First-principles data

Compound & Space group & Functional & Energy of formation [eV per atom] \\
\hline
MgSbTe2Br & C2/m & mBEEF & -0.71 \\